Calculated properties

compound, symmetry, case, expt., functional, result
monoclinic potassium actinium bismuth selenide (K₂AcBiSe₄), P2/m, -, -, HSE06, lattice constant a 7.647 Å; lattice constant b 4.429 Å; lattice constant c 8.127 Å; density 5.277 g/cm³; mean distance to the nearest neighbour 3.095 Å; β of the conventional cell 108.3 °
tetragonal Pd₉CuSn₂ intermetallic, P4/mmm, -, -, r²SCAN, lattice constant a 3.990 Å; lattice constant c 11.67 Å; density 11.25 g/cm³; mean distance to the nearest neighbour 2.763 Å; shortest distance from Sn to its first shell of neighbours 2.794 Å; longest distance from Sn to its first shell of neighbours 2.851 Å
trigonal strontium magnesium silver arsenide (Sr₃Mg₂Ag₂As₄), P-3m1, -, -, r²SCAN, lattice constant a 4.489 Å; lattice constant c 15.81 Å; density 4.978 g/cm³; mean distance to the nearest neighbour 2.815 Å
HgMn3Se3Te, P3m1, spins ferromagnetic, -, r²SCAN, lattice constant a 4.323 Å; lattice constant c 13.89 Å; density 5.394 g/cm³; mean distance to the nearest neighbour 2.612 Å
monoclinic TaV₃Cu₂ intermetallic, Pm, -, -, r²SCAN, lattice constant a 3.978 Å; lattice constant b 3.261 Å; lattice constant c 6.579 Å; density 9.405 g/cm³; mean distance to the nearest neighbour 2.572 Å
triclinic ordered Mg₀.₂Cd₀.₄Zn₀.₄O, P1, (001) plane strained biaxially by -2%, -, r²SCAN, lattice constant a 3.279 Å; lattice constant b 4.819 Å; lattice constant c 8.912 Å; density 5.722 g/cm³; mean distance to the nearest neighbour 2.005 Å; shortest distance from Zn to its first shell of neighbours 1.946 Å
hexagonal niobium monotelluride, P6₃/mmc, -, -, r²SCAN, lattice constant a 4.541 Å; lattice constant c 5.275 Å; density 7.773 g/cm³; mean distance to the nearest neighbour 2.786 Å; shortest distance from Nb to its first shell of neighbours 2.638 Å; longest distance from Nb to its first shell of neighbours 2.935 Å
BiInSe3, R3m, -, -, HSE06+D3, lattice constant a 4.041 Å; lattice constant c 28.98 Å; density 6.815 g/cm³; mean distance to the nearest neighbour 2.776 Å
rhombohedral silicon monophosphide, R3m, -, SiP (Cmc21): density = 2.4 g/cm³ (powder), r2SCAN+D3(BJ), lattice constant a 3.507 Å; lattice constant c 22.89 Å; density 2.413 g/cm³; mean distance to the nearest neighbour 2.257 Å
W2TiSiC4, P3m1, -, -, r²SCAN, lattice constant a 3.203 Å; lattice constant c 11.01 Å; density 8.346 g/cm³; mean distance to the nearest neighbour 1.957 Å
Ta3ReS8, P-6m2, +4.5% biaxial strain in the (0001) plane, -, r2SCAN+D3(BJ), lattice constant a 3.454 Å; lattice constant c 23.98 Å; density 6.607 g/cm³; mean distance to the nearest neighbour 2.485 Å; shortest distance from Ta to its first shell of neighbours 2.497 Å; longest distance from Ta to its first shell of neighbours 2.508 Å
LiAgAl2Sn2Se8, Imm2, +1.5% uniaxial strain along [001], -, r²SCAN, lattice constant a 7.603 Å; lattice constant b 7.867 Å; lattice constant c 11.11 Å; density 5.188 g/cm³; mean distance to the nearest neighbour 2.584 Å; shortest distance from Ag to its first shell of neighbours 2.555 Å